Simulation summary

At the ωB97M-V//PBE0-D3(BJ) level, gaseous Sn(Me-amd)2 (Me-amd: N,N'-dimethylacetamidinato) shows a ground-state multiplicity of 1.

At the ωB97M-V//ωB97X-D3(BJ) level, gaseous Ir(EtCp) (name: (ethylcyclopentadienyl)iridium) shows a ground-state spin multiplicity (2S + 1) of 3.

At the ωB97M-V//ωB97X-D3(BJ) level, gaseous NiO2⁺ (cation of: nickel dioxide) (remark: spin-contaminated) shows a ground-state spin multiplicity (2S + 1) of 2.

At the ωB97M-V//ωB97X-D3(BJ) level, gaseous ZrClBr (name: bromochlorozirconium) shows a ground-state spin multiplicity (2S + 1) of 3.

According to ωB97M-V//PBE0-D3(BJ), gaseous Rh(CH2CHCHCH2)Cp has a ground-state multiplicity of 1.

At the ωB97M-V//ωB97X-D3(BJ) level, gaseous Mn(EtCp)⁺ (cation of: (ethylcyclopentadienyl)manganese) shows a ground-state spin multiplicity (2S + 1) of 6.

According to ωB97M-V//PBE0-D3(BJ), gaseous MnCp(CO)2(thf) (thf: tetrahydrofuran) has a ground-state multiplicity of 1.

According to ωB97M-V//ωB97X-D3(BJ), gaseous Ir(OMe) (name: methoxoiridium) has a ground-state spin multiplicity (2S + 1) of 3.

At the ωB97M-V//ωB97X-D3(BJ) level, gaseous NbS (name: niobium monosulfide) shows a ground-state spin multiplicity (2S + 1) of 4.

According to ωB97M-V//ωB97X-D3(BJ), gaseous Sb(SiH3)2⁻ (anion of: bis(silyl)antimony) has a ground-state spin multiplicity (2S + 1) of 1.

According to ωB97M-V//ωB97X-D3(BJ), gaseous PdH(acac)⁺ (rearranged, cation of: (acetylacetonato)hydridopalladium) has a ground-state spin multiplicity (2S + 1) of 2.

At the ωB97M-V//ωB97X-D3(BJ) level, gaseous MoCpMe(CO) (name: carbonyl(cyclopentadienyl)(methyl)molybdenum) (remark: a ground state's spin is unsure) shows a ground-state spin multiplicity (2S + 1) of 3.

According to ωB97M-V//PBE0-D3(BJ), gaseous AsEt2 has a ground-state multiplicity of 2.

At the ωB97M-V//ωB97X-D3(BJ) level, gaseous OsMe (name: methylosmium) shows a ground-state spin multiplicity (2S + 1) of 4.

At the ωB97M-V//ωB97X-D3(BJ) level, gaseous Ph⁺ (cation of: phenyl radical) shows a ground-state spin multiplicity (2S + 1) of 1.

According to ωB97M-V//PBE0-D3(BJ), gaseous Te(NMe2) has a ground-state multiplicity of 2.